Simulation summary

With r²SCAN, we obtain for orthorhombic ZrAgGa (Amm2, No. 38) a ρ of 8.148 g cm⁻³, a mean nearest-neighbour (NN) spacing of 2.737 angstrom, an a-axis length of 3.140 angstrom, a b-axis length of 4.490 angstrom, a unit-cell parameter c of 7.772 angstrom and an avg. NN distance at the Zr site (14 neighbors) of 3.046 angstrom.

Calculations on tetragonal ScTiIrGa (P4mm, No. 99) with GGA-PBEsol yield a (ρλ)_avg over directions of 13.41 10⁻¹⁶ Ω m², a ρλ perpendicular to the c-axis of 18.62 10⁻¹⁶ Ω m², a ρλ figure of merit for c-axis transport of 8.601 10⁻¹⁶ Ω m², a Poisson's ratio from the Hill-averaged bulk and shear moduli of 0.308, a longitudinal sound speed in the polycrystalline material of 4.877 km/s and a polycrystalline transverse sound velocity of 2.568 km/s.

Calculations on tetragonal LiCd2AlO4 (I-42m, No. 121) with r²SCAN (remark: without LO-TO splitting) yield a maximum zone-center phonon frequency (no LO-TO splitting) of 691 cm-1.

Calculations on alpha-Ta2C with HSEsol yield an electronic density of states near the Fermi level (within about 0.2 eV) of 0.201 states/eV per atom.

With r²SCAN+SOC, we obtain for tetragonal Zr4TiGa (P4/mmm, No. 123) an average volume per atom of 21 A^3/atom.

With optB86b-vdW, we obtain for Zn4SnTe5 (I4/mmm) an electronic density of states near the Fermi level (within about 0.2 eV) of 0.310 states/eV per atom.

With HSE, we obtain for FrYSe2 (R-3m) (+1.6% uniaxial strain along [11-20], other dimensions held) a mean nearest-neighbour (NN) spacing of 3.090 angstrom, a minimum first-shell distance around Fr of 3.659 angstrom and a maximum first-shell bond length around francium of 3.683 angstrom.

With HSE, we obtain for rhombohedral ordered In0.6Ga0.4As0.4P0.6 (R3m, No. 160) a formation energy of -0.4 eV per atom.